Simulation summary

- SnHfSe2Te2 (P3m1, #156), substitutional Cl on the Te site (next to 3 Sn), 1 in 8: LDA (remark: doubtful: it includes the strain energy of another functional's geometry) substitution energy -1.85 eV
- Ti2CaO4 (Cmcm, #63), substitutional Sb on the Ca site, 1 in 6: vdW-DF-C09 (remark: doubtful: it includes the strain energy of another functional's geometry) substitution energy 7.45 eV
- Rb2SeBr4 (I4/mmm, #139), substitutional S on the Br site, 1 in 16: PET-OMat-S (machine-learned potential) substitution energy 1.26 eV
- In3Hf5 (P6_3/mcm, #193), substitutional Ta on the Hf site (8-fold site), 1 in 20: r²SCAN substitution energy 0.34 eV
- rhombohedral TaBiBa2O6, substitutional Zn on the Bi site, 1 in 4: HSE06 (remark: doubtful: it includes the strain energy of another functional's geometry) substitution energy 0.26 eV
- PdAu2Cu4Sn5 (P3m1), Ni substituting for Cu (site 1 of 4), 1 in 12: vdW-DF-cx (remark: doubtful: it includes the strain energy of another functional's geometry) substitution energy -0.57 eV
- Cu3Au-type SnPt3, substitutional Ag on the Sn site, 1 in 8: SevenNet-l3i5 (machine-learned potential) substitution energy 1.49 eV
- InBi (P-6m2), Hg substituting for In, 1 in 18: MACE-MPA-0 (machine-learned potential) substitution energy 0.01 eV
- Au4PtSc5 (P4/mmm, #123), substitutional Ti on the Sc site (site 2 of 3), 1 in 20: r2SCAN+SOC (remark: doubtful: it includes the strain energy of another functional's geometry) substitution energy 1.09 eV
- Zn2CuSr2Sb3 (P6_3/mmc, #194), substitutional Hg on the Cu site, 1 in 6: r2SCAN+D3(BJ)-ATM+SOC substitution energy 0.55 eV
- MAX-phase GaTi2C, substitutional N on the C site, 1 in 8: vdW-DF3-opt1 substitution energy -2.37 eV
- Sn3InPd4Ba2 (C222, #21), substitutional Au on the Pd site (site 2 of 3), 1 in 12: PET-MAD-S 1.6 (machine-learned potential) substitution energy 0.37 eV